Computed values

formula, space group, system, method, remark, result
orthorhombic Hg2CsF8, #71, -, r²SCAN, -, maximum spin moment within an atomic sphere 0.15 Bohr magnetons
Ba2IrPdIn4, Amm2, -, r²SCAN, -, density of states at the Fermi energy including spin-orbit interaction 0.46 per eV per atom
Ti2NiRhSb2, R3m, -, r²SCAN, -, d ln M/d ln V 4.33; bulk modulus B 141 GPa
tetragonal Ir2TiZrCa, #119, -, r²SCAN, -, perceptual lightness L* 72; a* -1; color parameter b* 1; chroma (C*ab) 1
monoclinic NiHgCsCl6, #5, -, r²SCAN+U+rVV10, -, atomic volume 31 A^3/atom
TbNi2Sb2, P4/nmm, 121Sb Mössbauer spectrum, r²SCAN, -, site-averaged isomer shift δIS (rel. to InSb) 1.41 mm/s
monoclinic HgTlIBr2, #11, -, r²SCAN+rVV10, -, I 5p-band center vs. VBM (occupied states) -1.36 eV; Br 4p orbital occupancy per atom 5.5; Br 4p-band center vs. VBM (occupied states) -1.65 eV
orthorhombic OsCsTeO6, #74, -, r²SCAN, -, ΔE to next VB (same spin) 0.00 eV
tetragonal W2La3N6, #139, -, r²SCAN, elastically unstable, C11 256 GPa; C12 268 GPa; C13 101 GPa; C33 271 GPa; C44 72.6 GPa; C66 121 GPa
Zn2GaAl5, Cmcm, -, r²SCAN, -, atomic volume 17 A^3/atom
Tb5Dy3N8, R-3m, -, r²SCAN, 4f levels left out, energy above the convex hull 1 meV per atom; D_calc 9.77 g cm⁻³
triclinic C8H8Cl2N4Pd, #2, -, r²SCAN+rVV10, -, energy above the convex hull 332 meV per atom; E_coh 4.68 eV atom⁻¹; D_calc 2.18 g cm⁻³
Nb2Rh5Si, Pbam, -, r²SCAN, -, bulk resistivity times mean free path along the axis where the product is largest 19.7 ×10⁻¹⁶ Ω m²
orthorhombic tin(IV) fluoride, #65, -, r²SCAN+rVV10, -, "m*h,a 1.4 m_0; hole effective mass along the b axis 22 m_0"
α-thorium dicarbide, #15, -, r²SCAN, -, EFG tensor eigenvalue Vzz for Th 13.6 ×10²¹ V/m²; ηQ(Th) 0.04; Th quadrupolar coupling magnitude 1025 MHz; position of the highest-frequency peak in the thorium NQR spectrum 307 MHz; EFG tensor eigenvalue Vzz for C -4.62 ×10²¹ V/m²; ηQ(C) 0.29
trigonal Sn3Cu8Mg, #156, -, r²SCAN, -, Im ε_inter at ħω = 3 eV 12; Im ε_inter at ħω = 5 eV 6.7
Mn2Co2GaGe, Pmc21, -, r²SCAN, -, Co–Ge nearest-neighbor distance 2.33 Å; Co–Ga nearest-neighbor distance 2.39 Å; Mn–Co nearest-neighbor distance 2.52 Å
monoclinic Ga2In5Au12, #12, -, r²SCAN, -, Ga 4s orbital occupancy per atom 1.3; mean energy of the filled gallium 4s states measured from the Fermi level -7.15 eV; Ga 4p orbital occupancy per atom 2.5; mean energy of the filled gallium 4p states measured from the Fermi level -4.25 eV
tetragonal Ga2IrTi3, #123, -, r²SCAN, -, net spin magnetic moment including spin–orbit interaction 0.38 μB per formula unit
tetragonal FeTa3, #123, -, r²SCAN, -, unscreened Drude plasma energy 5.14 eV; minimum unscreened plasma energy over polarizations 3.26 eV; lowest volume plasmon energy Ep 21.54 eV; −ε1/ε2 at 633 nm 0.23; solar absorptance at zero transmittance 37 %; luminous transmittance T_lum for a 10 nm thin film 22 %
Mg2FeTaO6, R3, -, HSE06, -, max abs(m) in Fe atomic spheres 3.99 Bohr magnetons; max abs(m) in O atomic spheres 0.13 Bohr magnetons
α-WLa2O6, -, -, r²SCAN, -, average QTAIM charge of La 2.22 e; average QTAIM charge of W 3.10 e; average QTAIM charge of O -1.26 e
tetragonal Sn2InPt9, #123, -, r²SCAN, -, density of states at the Fermi energy 0.42 per eV per atom
triclinic C12H12AgCuN3O7, #2, -, r²SCAN+rVV10, -, Cu magnetic moment 0.66 Bohr magnetons
hexagonal Mo3Se2S4, #187, -, r²SCAN+rVV10 shifted to the HSE06 gap, -, refractive index extrapolated to infinite wavelength 3.49; optical permittivity ε_opt 12.2; n at 589 nm 4.38; birefringence in the long-wavelength limit 0.808; birefringence (λ = 589 nm) 1.652; photon energy at which the direct absorption coefficient reaches 1 μm⁻¹ 1.91 eV
SrGaUO5, C2/c, -, r²SCAN+U, -, density-of-states mass of conduction electrons 6.4 m_0; Nc at 300 K 4.1e+20 per cm³; spacing of the two lowest conduction bands in the spin channel of the CBM 0.05 eV; valence-band density-of-states effective mass 41 m_0; 300 K effective density of valence-band states NV 6.6e+21 per cm³; ΔE to next VB (same spin) 1.23 eV
monoclinic C2H4N8O2Zn, #15, -, r²SCAN with spin–orbit coupling, -, SOC-induced valence-band spin splitting 0.00 meV; VB spin-splitting coefficient α 0.00 eV Å; spin-splitting energy ΔE (CB) 0.00 meV; coefficient α of the linear-in-k spin splitting in the conduction band 0.00 eV Å
cubic Co6Y12Sb, #204, -, r²SCAN, -, magnitude of the Co spin magnetic moment with spin-orbit coupling 0.95 Bohr magnetons; net spin magnetic moment including spin–orbit interaction 1.14 μB per formula unit
triclinic PuHgRb2Cl6, #2, -, r²SCAN+rVV10, -, 300 K effective density of valence-band states NV 5.2e+19 per cm³; ΔE to next VB (same spin) 0.67 eV; depth of the opposite-spin valence-band top below the VBM 0.13 eV
triclinic Al2FeCa2Si4BO16, #2, -, r²SCAN+U, -, hole effective mass mh* at 14° from [100] 24 m_0
monoclinic BaGeSe2, #15, -, r²SCAN+rVV10, -, Ge quadrupolar coupling magnitude 54.5 MHz; position of the highest-frequency peak in the germanium NQR spectrum 8.95 MHz; EFG tensor eigenvalue Vzz for Se 17.8 ×10²¹ V/m²; ηQ(Se) 0.77
triclinic C10H16O5, #1, -, r²SCAN+rVV10, -, hole effective mass mh* at 22° from [100] 4.4 m_0; hole mass along an axis tilted 11° from [10−1] 9.4 m_0; effective hole mass at 12 degrees from the direction perpendicular to the a–c plane 17 m_0